Simulation summary

[DFT (r2SCAN)] an N dangling bond (backed by two Si and one Ga) with added H near the interface of Si3N4 on the polar faces of Al0.25Ga0.75N, 1.4 Å into the amorphous Si3N4 from interface 1, the metal face, (0001), of Al0.25Ga0.75N against Si3N4 (remark: one site in one model; a lower structure may be missing; the defect moves or rebonds away from this site; not checked against measurements): hydrogen binding energy relative to the interstitial 5.7 Å inside amorphous Si₃N₄, with the Fermi level at the Al₀.₂₅Ga₀.₇₅N conduction band minimum (positive if bound) = -0.86 eV